DFT results

| formula | case | functional | remark | result |
|---|---|---|---|---|
| the aqueous cleavage of the Si-O bond of Si(OH)3-OAl(OH)3⁻ (a cluster model of a silicate of Al) by HF | 3 further explicit waters, etchant at 1 mol/L, associative path | LC-ωPBE-D3(BJ)/SMD//B3LYP-D4 | this method missed its lab check; the metal has fewer neighbors than in many solids, so may react far more easily than its film; the metal may hold too few waters; forms with a further bridge, which can be much lower, were left out | Gibbs free energy barrier at 25 °C (largest rise from the reactants or any preceding minimum) 59.9 kJ/mol; log10(k<sub>Eyring</sub>/s⁻¹) per bond at 25 °C with 1 mol/L etchant 2.3 |
| H<sub>3</sub>O⁺-assisted cleavage of the Si–O bond by HF in water for the SiF<sub>3</sub>-OSiH<sub>3</sub> cluster model of SiO<sub>2</sub> | 3 further explicit waters, etchant at 1 mol/L, its parts already together, an alternative to the lowest path found, associative path | DLPNO-CCSD(T)/CBS//B3LYP-D4 plus ωB97M-V/SMD solvation | this method missed its lab check | Gibbs free energy barrier at 25 °C (largest rise from the reactants or any preceding minimum) 47.0 kJ/mol |
| the aqueous cleavage of the Si-O bond of Si(OSiH3)(OH)2-OSiH3 (a cluster model of SiO2) by water (helped by HF) | 3 further explicit waters, etchant at 1 mol/L, associative path | r2SCAN-D4/SMD//B3LYP-D4 | this method missed its lab check | Gibbs free energy barrier at 25 °C (largest rise from the reactants or any preceding minimum) 83.1 kJ/mol; log10(k<sub>Eyring</sub>/s⁻¹) per bond at 25 °C with 1 mol/L etchant -1.8 |
| aqueous cleavage of the In-O bond of In(OH)2(H2O)-OZn(OH)(H2O)2 (a cluster model of an oxide of In, Ga, Zn or Sn, such as IGZO or ITO) by H3PO4 | 3 further explicit waters, etchant at 1 mol/L, an alternative to the lowest path found, a path on which the metal first binds the new group | ωB97M-V/C-PCM//B3LYP-D4 | this method missed its lab check; the vibrations don't confirm a saddle; the metal has fewer neighbors than in many solids, so may react far more easily than its film; the metal may hold too few waters; ωB97M-V's barriers on metals are below measured ones; forms with a further bridge, which can be much lower, were left out | Gibbs free energy barrier at 25 °C (largest rise from the reactants or any preceding minimum) 39.0 kJ/mol |
| breaking of the Ge-Si bond in a cluster model of SiGe, GeHF<sub>2</sub>-SiH<sub>3</sub>, on reaction with F⁻ in the aqueous phase | 3 further explicit waters, etchant at 1 mol/L, associative path | ωB97M-V/C-PCM//B3LYP-D4 | this method missed its lab check; B3LYP-D4 and ωB97M-V disagree, so the saddle may be misplaced; ωB97M-V's barriers for Ge and SiGe are far above those from measured etch rates | Gibbs free energy barrier at 25 °C (largest rise from the reactants or any preceding minimum) 139.0 kJ/mol; log10(k<sub>Eyring</sub>/s⁻¹) per bond at 25 °C with 1 mol/L etchant -11.6 |
| the aqueous oxidation of the Si-H bond of Si(GeH3)2(SiH3)-H (a cluster model of SiGe) by peracetic acid | 3 further explicit waters, etchant at 1 mol/L, one-step oxidation | LC-ωPBE-D3(BJ)/SMD//B3LYP-D4 | this method missed its lab check; B3LYP-D4 and ωB97M-V disagree, so the saddle may be misplaced | Gibbs free energy barrier at 25 °C (largest rise from the reactants or any preceding minimum) 159.1 kJ/mol; log10(k<sub>Eyring</sub>/s⁻¹) per bond at 25 °C with 1 mol/L etchant -15.1 |
| aqueous Al(OH)F(H<sub>2</sub>O)-OAl(OH)<sub>2</sub>(H<sub>2</sub>O) + HF reaction (Al–O cleavage, Al<sub>2</sub>O<sub>3</sub> cluster model) | 3 further explicit waters, etchant at 1 mol/L, a path on which the metal first binds the new group | ωB97M-V/SMD//B3LYP-D4 | this method missed its lab check; the metal has fewer neighbors than in many solids, so may react far more easily than its film; the metal may hold too few waters; ωB97M-V's barriers on metals are below measured ones; forms with a further bridge, which can be much lower, were left out | Gibbs free energy barrier at 25 °C (largest rise from the reactants or any preceding minimum) 62.5 kJ/mol; log10(k<sub>Eyring</sub>/s⁻¹) per bond at 25 °C with 1 mol/L etchant 1.8 |
| aqueous Y(OH)F(H<sub>2</sub>O)-OY(OH)<sub>2</sub>(H<sub>2</sub>O) + HCl reaction (Y–O cleavage, Y<sub>2</sub>O<sub>3</sub> cluster model) | 3 further explicit waters, etchant at 1 mol/L, its parts already together, a path on which the metal first binds the new group | LC-ωPBE-D3(BJ)/SMD//B3LYP-D4 | this method missed its lab check; the metal has fewer neighbors than in many solids, so may react far more easily than its film; the metal may hold too few waters; ωB97M-V's barriers on metals are below measured ones; forms with a further bridge, which can be much lower, were left out | Gibbs free energy barrier at 25 °C (largest rise from the reactants or any preceding minimum) 47.8 kJ/mol; log10(k<sub>Eyring</sub>/s⁻¹) per bond at 25 °C with 1 mol/L pre-associated etchant 4.4 |
| aqueous cleavage of the Si-O bond of Si(OH)3-OAs(OH)2 (a cluster model of arsenic-doped oxide) by HF with H3O⁺ | 3 further explicit waters, etchant at 1 mol/L, its parts already together, associative path | ωB97M-V/C-PCM//B3LYP-D4 | this method missed its lab check | Gibbs free energy barrier at 25 °C (largest rise from the reactants or any preceding minimum) 52.2 kJ/mol; log10(k<sub>Eyring</sub>/s⁻¹) per bond at 25 °C with 1 mol/L pre-associated etchant 3.6 |
| aqueous oxidation of the Si-H bond of Si-H at a corner of a ten-atom cage cut from silicon and capped with H, as on a (111) face (a cluster model of silicon) by H2O2 | 3 further explicit waters, etchant at 1 mol/L, multistep oxidation | ωB97M-V/SMD//B3LYP-D4 | this method missed its lab check | Gibbs free energy barrier at 25 °C (largest rise from the reactants or any preceding minimum) 145.6 kJ/mol; log10(k<sub>Eyring</sub>/s⁻¹) per bond at 25 °C with 1 mol/L etchant -12.7; common logarithm of the per-bond second-order rate constant k<sub>2</sub> in L mol⁻¹ s⁻¹ (Eyring theory, 25 °C, infinite dilution) -12.7 |
| Si–N bond cleavage by HF at Si(NH<sub>2</sub>)<sub>2</sub>-NH in the Si(NH<sub>2</sub>)<sub>2</sub>NH(SiH<sub>2</sub>NH)<sub>3</sub> ring (silicon nitride cluster model) in aqueous solution | 3 further explicit waters, etchant at 1 mol/L, an alternative to the lowest path found, associative path | LC-ωPBE-D3(BJ)/SMD//B3LYP-D4 | this method missed its lab check; ωB97M-V's Si-N barriers are far below those from measured etch rates | Gibbs free energy barrier at 25 °C (largest rise from the reactants or any preceding minimum) 67.5 kJ/mol |
| cleavage of the Si-N bond in Si(NH<sub>2</sub>)<sub>2</sub>F-NHSiH<sub>3</sub> (Si3N4 cluster model) by aqueous HF in the presence of H<sub>3</sub>PO<sub>4</sub> | 3 further explicit waters, etchant at 1 mol/L, its parts already together, associative path | ωB97M-V/C-PCM//B3LYP-D4 | this method missed its lab check; probably overstates the barrier, as another protonated group would leave first; ωB97M-V's Si-N barriers are far below those from measured etch rates | Gibbs free energy barrier at 25 °C (largest rise from the reactants or any preceding minimum) 35.0 kJ/mol; log10(k<sub>Eyring</sub>/s⁻¹) per bond at 25 °C with 1 mol/L pre-associated etchant 6.7 |
| cleavage of the Si–O bond in the Sn silicate model cluster Si(OH)<sub>3</sub>-OSn(OH)<sub>3</sub> by aqueous OH⁻ | 3 further explicit waters, etchant at 1 mol/L, an alternative to the lowest path found, associative path | ωB97M-V/SMD//B3LYP-D4 | this method missed its lab check; the metal has fewer neighbors than in many solids, so may react far more easily than its film; the metal may hold too few waters; forms with a further bridge, which can be much lower, were left out | Gibbs free energy barrier at 25 °C (largest rise from the reactants or any preceding minimum) 104.5 kJ/mol |
| H<sub>3</sub>O⁺-assisted cleavage of the Si–O bond by H<sub>3</sub>PO<sub>4</sub> in water for the Si(OSiH<sub>3</sub>)(OH)<sub>2</sub>-OSiH<sub>3</sub> cluster model of SiO<sub>2</sub> | 3 further explicit waters, etchant at 1 mol/L, its parts already together, an alternative to the lowest path found, associative path | ωB97M-V/C-PCM//B3LYP-D4 | this method missed its lab check | Gibbs free energy barrier at 25 °C (largest rise from the reactants or any preceding minimum) 73.3 kJ/mol |
| aqueous cleavage of the Si-O bond of Si(OSi(OH)3)2F-OSi(OH)3 (a cluster model of SiO2) by HF with H3O⁺ | 3 further explicit waters, etchant at 1 mol/L, its parts already together, associative path | ωB97M-V/SMD//B3LYP-D4 | this method missed its lab check | Gibbs free energy barrier at 25 °C (largest rise from the reactants or any preceding minimum) 67.8 kJ/mol; log10(k<sub>Eyring</sub>/s⁻¹) per bond at 25 °C with 1 mol/L pre-associated etchant 0.9 |
| hydrolysis of the Si–O bond in the SiO<sub>2</sub> cluster model Si(OH)<sub>3</sub>-OSi(OH)<sub>3</sub> by H2O in aqueous solution | 3 further explicit waters, in pure water, associative path | ωB97M-V/SMD//B3LYP-D4 | this method missed its lab check | Gibbs free energy barrier at 25 °C (largest rise from the reactants or any preceding minimum) 82.0 kJ/mol; per-bond log10 TST rate (rate in s⁻¹) in water alone at T = 25 °C -1.6 |